Calculated properties

gas-phase reaction CH3CH2NH2 → C2H4 + NH3 / ωB97M-V//PBE0-D3(BJ) (remark: this method missed its lab check on main-group barriers) / transition-state enthalpy relative to reactants at 298 K, one step: 279.3 kJ/mol
homogeneous gas reaction in which Ru(CH2CHCH2)2 oxidatively adds CH3OH to afford RuH(CH2CHCH2)2(CH3O) / ωB97M-V//ωB97X-D3(BJ) (remark: this method missed its lab check on activation energies) / Δ‡H at 298 K (singlet PES, referenced to separated reactants): 30.2 kJ/mol
gas-phase abstraction Co(Me-amd)2 + OH → Co(CH3NC(CH2)NCH3)(Me-amd) + H2O, Me-amd: N,N'-dimethylacetamidinate / r2SCAN-D4//ωB97X-D3(BJ) (remark: the same calculation in ωB97M-V missed its lab check on activation energies) / activation enthalpy at 298 K (from separated reactants, quintet path): -70.7 kJ/mol
reaction of NiCl2 with Si2Cl6 to form Ni(SiCl3)Cl and SiCl4 in the gas phase / r2SCAN-D4//ωB97X-D3(BJ) (remark: not checked against measurements) / transition-state enthalpy relative to the separated reactants at 298 K for the triplet pathway: 50.7 kJ/mol
reaction of Ta(CH3)3Cl2 with N2H4 to form Ta(NH2NH)(CH3)2Cl2 and CH4 in the gas phase / r2SCAN-D4//ωB97X-D3(BJ) (remark: the same calculation in ωB97M-V missed its lab check on activation energies) / Δ‡H at 298 K (singlet PES, referenced to separated reactants): 7.7 kJ/mol
gas-phase protolysis SiH(N(CH3)2)(OCH3)2 + CH3OH → Si(N(CH3)2)(OCH3)3 + H2 / ωB97M-V//ωB97X-D3(BJ) (remark: this method missed its lab check on activation energies) / Δ‡H at 298 K (singlet PES, referenced to separated reactants): 102.5 kJ/mol
gas-phase oxidative addition NbHCp2 + H2O → NbH2Cp2(OH) / PW6B95-D3(BJ)//ωB97X-D3(BJ) (remark: the same calculation in ωB97M-V missed its lab check on activation energies) / Δ‡H at 298 K (singlet PES, referenced to separated reactants): 20.9 kJ/mol
the gas-phase oxidative addition Ru(dmbd)(CO)2 + HF → RuH(dmbd)F(CO)2, dmbd: 2,3-dimethylbutadiene / PW6B95-D3(BJ)//ωB97X-D3(BJ) (remark: the same calculation in ωB97M-V missed its lab check on activation energies; part of the path wasn't followed, so the barrier may be higher) / Δ‡H at 298 K (singlet PES, referenced to separated reactants): 81.3 kJ/mol
homogeneous gas reaction in which RhH(PF3)3 oxidatively adds HCl to afford RhH2Cl(PF3)3 / PW6B95-D3(BJ)//ωB97X-D3(BJ) (remark: the same calculation in ωB97M-V missed its lab check on activation energies) / Δ‡H at 298 K (singlet PES, referenced to separated reactants): 24.2 kJ/mol
reaction of MoO(OH)Cl3 with H2O to form MoO(OH)2Cl2 and HCl in the gas phase / r2SCAN-D4//ωB97X-D3(BJ) (remark: the same calculation in ωB97M-V missed its lab check on activation energies; the saddle lies below the separated products) / Δ‡H at 298 K (singlet PES, referenced to separated reactants): -14.1 kJ/mol
gas-phase protolysis Ta((CH3)3CN)(N(CH3)2)3 + N2H4 → Ta((CH3)3CN)(N(CH3)2)2(NH2NH) + HN(CH3)2 / r2SCAN-D4//ωB97X-D3(BJ) (remark: the same calculation in ωB97M-V missed its lab check on activation energies) / Δ‡H at 298 K (singlet PES, referenced to separated reactants): -3.7 kJ/mol
gas-phase oxidative addition Rh(EtCp)(CO) + H2O → RhH(EtCp)(OH)(CO) / r2SCAN-D4//ωB97X-D3(BJ) (remark: the same calculation in ωB97M-V missed its lab check on activation energies) / Δ‡H at 298 K (singlet PES, referenced to separated reactants): -16.2 kJ/mol
gas-phase reaction Hf(CH3O)3Cp + SiH(OSiH3)3 → Hf(Si(OSiH3)3)(CH3O)3 + CpH, second reactant: a molecular model of a hydride; surface modeled: silica / PBE0-D3(BJ)//ωB97X-D3(BJ) (remark: not checked against measurements; another of the model's groups binds in the highest saddle, which may lie too low) / Δ‡H at 298 K (singlet PES, referenced to separated reactants): 224.3 kJ/mol
gas-phase reaction Mo(cyclo[CH2CHCHCHCHCHCH])(CO)2 + Si(NH2)(OSiH3)3 → MoH(NHSi(OSiH3)3)(cyclo[CH2CHCHCHCHCHCH])(CO)2, second reactant: a molecular model of an amino group on oxide; surface modeled: silicon oxynitride / PW6B95-D3(BJ)//ωB97X-D3(BJ) (remark: not checked against measurements) / Δ‡H at 298 K (singlet PES, referenced to separated reactants): 8.3 kJ/mol
the gas-phase ligand exchange SiCl2(CH3)2 + Al(CH3)3 → SiCl(CH3)3 + Al(CH3)2Cl / PBE0-D3(BJ)//ωB97X-D3(BJ) (remark: not checked against measurements) / Δ‡H at 298 K (singlet PES, referenced to separated reactants): 76.9 kJ/mol
gas-phase addition Mo((CH3)3CN)2Cl2 + H2 → MoH((CH3)3CNH)((CH3)3CN)Cl2 / PW6B95-D3(BJ)//ωB97X-D3(BJ) (remark: not checked against measurements) / Δ‡H at 298 K (singlet PES, referenced to separated reactants): 147.0 kJ/mol